Compound; Symmetry; Theory; Remark; Zone-center transverse-optic mode frequency ωTO [cm^-1]; lab value
fluorite-type strontium difluoride; -; GGA-PBEsol; -; 213; zone-centre TO phonon 224 cm⁻¹ (fluorite, 100 K)
cubic potassium metatantalate; -; rev-vdW-DF2; the highest polar mode's; 526; -
monoclinic ZnWO4 (zinc tungsten oxide); P2/c; HSE; the highest polar mode's; 886; -
wurtzite CdSe; P63mc; r2SCAN0; the highest polar mode's; 169; zone-centre TO phonon 172 cm⁻¹ (wurtzite, E1 (E perpendicular to c))
KI; Fm-3m; revPBE+D3; -; 105; zone-centre TO phonon 12.2 meV, or 98.4 cm⁻¹
zinc-blende InSb; F-43m; optB88-vdW; -; 166; zone-centre TO phonon 180 cm⁻¹ (300 K)
cubic indium monophosphide; F-43m; MS2; -; 299; zone-centre TO phonon 307 cm⁻¹ (zincblende, 298 K)
monoclinic digallium trisulfide; Cc; RPBE; the highest polar mode's; 377; Ga2S3 (γ, F-43m): zone-centre TO phonon 9.45 THz (298 K, infrared reflectivity)